DFT results

With HSE06 on r2SCAN geometries, we obtain for an O atom (bonded to 3 In; 3.54 Å from the defect) at an O vacancy (charge +2; the missing O was bonded to 1 In and 2 Ga; nearest metals Ga at 1.8 Å, In at 2.1 Å, Ga at 2.6 Å, Ga at 3.2 Å and In at 3.3 Å) in amorphous indium gallium oxide with an atomic In:Ga ratio of 1:2 (remark: such values missed their lab check; a learned potential made the glass; includes a lasting rearrangement of the glass) a quadrupole coupling C_Q of ¹⁷O of 4.99 MHz.
With rev-vdW-DF2, we obtain for the band of the Si-O stretch of O bonded to Hf and Si (mixed with the antisymmetric Hf-O stretch of O bonded to Hf and Si; the lower in wavenumber of 2 such; one mode per cell) at the reacting site after the step (O)2HfCl2* + H2O → (O)2HfCl(OH)* + HCl (earlier: HfCl4 binds at O-H and loses Cl as HCl, then the grafted group loses Cl as HCl to another O-H) on amorphous SiO2 surface with 4.1 OH groups per nm² (cell area 1.5 nm²) (remark: such values missed their lab check in r2SCAN+rVV10; one small patch, and a learned potential made the glass; the product may have lower forms) a harmonic wavenumber of 995 cm-1.
Calculations on an excess Nb atom in non-crystalline Si3N4 (net charge 0, mean of per-cell minimum-energy sites) with r²SCAN (remark: a learned potential made the glass; the guest binds to a flaw of the glass in some cells) yield a Bader charge of Nb of 1.48 e and a net spin moment of 2 μB.
Calculations on a surface N atom (bonded to 2 H and Hf, and to Sn of the adsorbate; 0.5 Å above the adsorbate-free surface's top heavy atom) beside reacted Sn(NMe2)4 (turned into C8H25N4Sn (with H from the slab, on Hf and N)) on aminated (001) surface of monoclinic HfO2 with 3.8 bridging NH2 and 3.8 bridging OH groups per nm² (at a coverage of 0.95/nm²) with PBEsol ΔSCF on r2SCAN+rVV10 geometries (remark: its lab check passed, but had no case like this; the surface is metastable, as it has a lower form; other products may be lower) yield a core-level N 1s binding energy (from the vacuum level of the adsorbate-free surface, calibrated to one measured line) of 402.48 eV.
Calculations on the recoil ejection of Cu from the surface of clean Cu(100) + 7.9 Cl/nm² (kick along the outward normal to the Cu atom, which has 8 Cu-Cu and 2 Cu-Cl bonds to the surface and lies 1.66 Å below the highest atom, 1.01 nm² cell at 0 K, one trajectory after a recoil of 6.237 eV, the departing fragment being the kicked atoms with any ligands that hung on them, less any that have broken away) with r2SCAN molecular dynamics yield a force pulling the departing fragment back (at 13.53 fs) of 2.20 eV/Å, a force pulling the departing fragment back (at 24.96 fs) of 2.28 eV/Å, a force pulling the departing fragment back (at 40.33 fs) of 0.53 eV/Å, a force pulling the departing fragment back (at 53.88 fs) of 0.74 eV/Å, a force pulling the departing fragment back (at 70.95 fs) of 1.12 eV/Å and a force pulling the departing fragment back (at 89.69 fs) of 1.39 eV/Å.
With HSE06 on r2SCAN geometries, we obtain for F-43m GaSb with [Si_Sb] = 1.1×10²¹ cm⁻³ (6.25% of Sb sites) (neutral dopants in a periodic supercell, lattice constants fixed at the undoped r2SCAN+rVV10 values, without SOC) (remark: not checked against measurements) a Fermi level below the valence band edge (undoped host with as many holes in jellium) of 0.388 eV.
With r²SCAN, we obtain for an O atom (bonded to 3 In and 1 Zn; to 2 In and 1 Zn without the defect; 3.94 Å from the defect) at interstitial H (charge -1; as H on metal; nearest metals In at 1.9 Å, In at 2.0 Å, In at 2.9 Å, Zn at 3.1 Å and Zn at 3.4 Å) in amorphous indium zinc oxide with an atomic In:Zn ratio of 5:1 (remark: not checked against measurements; a learned potential made the glass; usually not the lowest form at this charge; without the cell's charged background, about 0.2 eV higher per unit of positive charge; with the core hole its sign may differ) an initial-state O 1s binding-energy shift (relative to its element's mean in the defect-free film) of 0.19 eV and an initial-state O 1s binding-energy shift (relative to the same atom without the defect) of 0.22 eV.
With r2SCAN+rVV10, we obtain for the etch step NF3(g) → 2 F (each on 2 Ni) + NF (on 4 Ni) (NF3 breaking its N-F bond) on clean Ni(100) slab (0.96 nm² surface cell) a zero-point correction to the adsorption energy before reaction of -0.02 eV and a zero-point correction to the reaction energy (from the separated reactants to the product) of -0.04 eV.
With HSE06 on r2SCAN+rVV10 geometries, we obtain for t-phase HfO2 (space group P42/nmc) with 3.12 cation% Al and 3.12 cation% V (σ = 0, single SQS configuration, Hf30AlVO64) (remark: not checked against measurements; the tetragonal cell is distorted, and is tetragonal only on average) a calculated band gap (counting any defect levels) of 3.70 eV.
Calculations on a single Ge adatom on Re(0001) with r2SCAN+rVV10 yield a distance to the nearest Re atom (at its lowest site) of 2.53 Å, a height above the clean surface's outermost atom (at its lowest site) of 1.97 Å, a Bader charge (at its lowest site) of -0.01 e, a magnitude of its Hirshfeld spin moment (at its lowest site) of 0.00 μB and an energy in the hcp hollow less that in the fcc hollow of 0.187 eV.
With HISS, we obtain for an As–Sb defect pair (As(Si)–Sb(Si)) in diamond cubic elemental silicon (spin-polarized, total moment 0 μB at charge state +2 and 1 μB at charge state +1) (remark: the pair isn't bound at some charges; such values missed their lab check) an emission width at 0 K (electron capture at charge +2) of 0.06 eV and an emission width at 0 K (hole capture at charge +1) of 0.15 eV.
With DD-RSH-CAM, we obtain for a Ce-for-W substitution in tungstia in No. 14 (remark: not checked against measurements) a highest stable charge of 2 e and a lowest stable charge of -2 e.